r2SCAN gives an additional He atom in a-Ta₄N₅ (averaged over amorphous models, bottleneck saddle of the minimum-barrier percolation path) (remark: a learned potential made the glass) a distance from He to the nearest host atom of 1.90 Å and a coordination number of He of 6.